DFT results

PBEsol on rescaled r2SCAN geometries gives diffusion of interstitial C in platinum dialuminide [Fm-3m] (at rest C takes a site of Pt and pushes that atom out) (remark: not checked against measurements; the lowest interstitial has a host atom off its site, which may take a high barrier to reach; in the undisturbed crystal it would dissolve less, bind to vacancies more strongly and perhaps move faster) a migration barrier for 3D diffusion without ZPE correction of 1.55 eV and a 3D diffusion barrier with r2SCAN zero-point correction of 1.55 eV.
RPBE on rescaled r2SCAN geometries predicts that diffusion of interstitial I in wolfram [Pm-3n] (remark: not checked against measurements; the small cell strains the interstitial, raising its energy; the small cell strains the saddle, raising its energy) has a migration barrier for 3D diffusion without ZPE correction of 0.73 eV and a 3D diffusion barrier with r2SCAN zero-point correction of 0.73 eV.
PBEsol on rescaled r2SCAN geometries predicts that diffusion of interstitial B in tantalum metal [P4₂/mnm] (remark: the same calculation in r2SCAN missed its lab check on diffusivities) has a migration barrier for 3D diffusion without ZPE correction of 1.12 eV and a 3D diffusion barrier with r2SCAN zero-point correction of 1.08 eV.
PBEsol on rescaled r2SCAN geometries predicts that diffusion of interstitial P in Mo₃Al [Pm-3n] (remark: not checked against measurements) has a migration barrier for 3D diffusion without ZPE correction of 0.20 eV and a 3D diffusion barrier with r2SCAN zero-point correction of 0.18 eV.
PBEsol on rescaled r2SCAN geometries predicts that diffusion of interstitial He in molybdenum mononitride [Pnma] (remark: not checked against measurements) has a migration barrier for 3D diffusion without ZPE correction of 1.61 eV and a 3D diffusion barrier with r2SCAN zero-point correction of 1.58 eV.